Calculated properties

| Crystal | System | Functional | Remark | Transition-state energy relative to the isolated neutral dangling bond and gas-phase HF [eV] |
|---|---|---|---|---|
| Ge dangling bond back-bonded to two Ge and one O near the Al2O3/Ge(001) interface | 0.9 Å into the Ge from interface 1, the upper (001) face of Ge against Al2O3, total charge 0, reaction: Ge• + HF → Ge-F + H | r2SCAN | one path at one site in one model; the released atom ends up bonded, not free; not checked against measurements | 0.35 |
| Ge dangling bond back-bonded to two Ge and one O near the GeO2/Ge(001) interface | 0.9 Å into the Ge from interface 1, total charge 0, reaction: Ge• + HF → Ge-F + H | RPBE | one path at one site in one model; a route with other bond changes is lower; an end point may not be fully relaxed; more than one step, with one saddle converged; not checked against measurements | 2.09 |